First-principles data

AlRh [Pm-3m], random substitution of aluminum by magnesium, concentration 50% on the aluminum sublattice, 25.0 per 100 sites overall / DFT-PBEsol / density 7.75 g/cm³ / volume change from the perfect crystal with as many sites (uncertain by 0.5 points or more) 5.1 %
elementary step TaI5* → TaI4* + I* on the Al-terminated (110) surface of Al3Ta at a preadsorbed Al coverage of 17.2 nm⁻², surface cell area 1.4 nm² / harmonic transition-state theory on RPBE//rev-vdW-DF2 (remark: may be too fast, as any rise to the separated fragments isn't counted) / log10 of the reaction probability per collision from the gas (300 °C) -2.9
Cu [Fm-3m], ordered substitutional alloy with Zr occupying 1/16 of the Cu sites, charge-neutral Cu15Zr supercell (Fmmm) under uniaxial tensile stress along [110] / DFT-r2SCAN / transverse strain (along [001], at 1% tensile strain) -0.9 % / transverse strain (along [001], at 2.5% tensile strain) -2.3 % / transverse strain (along [001], at 3.8% tensile strain) -3.6 % / transverse strain (along [001], at 4.4% tensile strain) -4.3 % / transverse strain (along [001], at 5% tensile strain) -5.0 % / transverse strain (along [001], at 6.2% tensile strain) -6.4 %
elementary step H2O* → OH* + H* on the Ru(0001) surface precovered by 3.1 Me-amd nm⁻², 1.59 nm² cell, Me-amd: N,N'-dimethylacetamidinate / harmonic transition-state theory on r2SCAN+rVV10//rev-vdW-DF2 (remark: the same calculation in rev-vdW-DF2 missed its lab check on clean surfaces' barriers; any barrier to entering the layer is left out) / log10 of the reaction probability per collision from the gas (300 °C, if the layer doesn't block it) -1.4
gas-phase abstraction Rh(EtCp)(CO)2 + F → Rh(cyclo[C(CH2CH2)CHCHCHCH])(CO)2 + HF / collision theory for hard spheres 5 Å across (remark: not checked against measurements; no saddle was found, and the real rate may be far lower) / log10 of an upper bound on the rate constant in cm³ molecule⁻¹ s⁻¹ (100 °C, high-pressure limit) -9.3 / log10 of an upper bound on the rate constant in cm³ molecule⁻¹ s⁻¹ (200 °C, high-pressure limit) -9.2 / log10 of an upper bound on the rate constant in cm³ molecule⁻¹ s⁻¹ (300 °C, high-pressure limit) -9.2 / log10 of an upper bound on the rate constant in cm³ molecule⁻¹ s⁻¹ (400 °C, high-pressure limit) -9.2
a-InGaZnO (In:Ga:Zn = 1:3:2), O atom (bonded to 1 In, 1 Ga and 2 Zn; 3.55 Å from the defect) at interstitial H (charge -1; as a hydroxyl; nearest metals Ga at 2.4 Å, Zn at 2.5 Å, In at 2.6 Å, Zn at 2.8 Å and Zn at 2.8 Å) / HSE06 on r2SCAN geometries (remark: such values missed their lab check; a learned potential made the glass; metals trap two of the electrons, and in HSE06 such forms are almost never as stable as charge +1) / quadrupole coupling C_Q of ¹⁷O -2.53 MHz
bare 4H-SiC(11-20), surface Si atom (bonded to 3 C, and to C of the adsorbate; 0.1 Å above the adsorbate-free surface's top heavy atom) beside reacted SiMe3Cl (split into C2H6ClSi (on C and Si) and CH3 (on Si)), surface coverage 0.93 nm⁻² / r2SCAN on r2SCAN+rVV10 geometries (remark: other products may be lower) / Bader charge of Si (ground state) 2.76 e / Bader charge of Si (with the core hole, counting its charge) 1.74 e
bare Rh(111), ordered monolayer of the phosphonic acid C10H6F17O3P (R-PO(OH)2 → RPO3H* + ½ H2, R = 1H,1H,2H,2H-perfluorodecyl) / BEEF-vdW on rev-vdW-DF2 geometries (remark: not checked against measurements; a small difference, which magnifies errors) / reaction energy per added molecule (on going from 2.30 to 2.68 per nm², negative if favourable) -3.2 eV / reaction energy per added molecule (on going from 2.68 to 3.22 per nm², negative if favourable) -1.8 eV
amorphous oxide of In and Ga in the atomic ratio 2:1, O atom (bonded to 3 In; 4.00 Å from the defect) at interstitial H (charge -1; as a hydroxyl; nearest metals In at 2.4 Å, In at 2.5 Å, In at 2.5 Å, In at 2.9 Å and Ga at 3.2 Å) / DFT-r2SCAN (remark: not checked against measurements; a learned potential made the glass; it may ionize in a larger cell; metals trap two of the electrons, and in HSE06 such forms are almost never as stable as charge +1; includes a lasting rearrangement of the glass; without the cell's charged background, about 0.2 eV higher per unit of positive charge; with the core hole its sign may differ) / initial-state O 1s binding-energy shift (relative to its element's mean in the defect-free film) -0.36 eV / initial-state O 1s binding-energy shift (relative to the same atom without the defect) 0.34 eV
gaseous Cu(acac)(NCMe), name: (acetonitrile)(acetylacetonato)copper / binary-encounter-Bethe (BEB) theory on G0W0 levels//ωB97X-D3(BJ) (remark: not checked against measurements) / total electron-impact ionization cross section at 50 eV 25.6 Å² / total electron-impact ionization cross section at 70 eV 27.7 Å² / total electron-impact ionization cross section at 100 eV 27.8 Å² / total electron-impact ionization cross section at 200 eV 23.4 Å² / total electron-impact ionization cross section at 500 eV 14.7 Å² / total electron-impact ionization cross section at 1000 eV 9.23 Å²
Al(CH3)2Cl on Al/Co-terminated CoAl(110) with 6.6 preadsorbed CH3 per nm², surface cell area 0.91 nm² / RPBE//rev-vdW-DF2 (remark: the same calculation in rev-vdW-DF2 missed its lab check on clean surfaces; the layer rearranges into a higher form than its reference, and a lower one may exist; an adsorbed state may be short-lived) / adsorption energy (negative if bound) 1.20 eV
a 6-atom Fe cluster on TiN(111), with a full layer of NH in the places of the next N, lowest heaped or upright form / r2SCAN+rVV10 (remark: an idealized termination) / shortest Fe-Fe distance within the cluster 2.30 Å / shortest distance to a surface N atom 2.07 Å / net Bader charge on the cluster 1.54 e / net Hirshfeld spin moment on the cluster 19.5 μB / adhesion energy against the free cluster frozen in this shape (positive if bound) 4.14 eV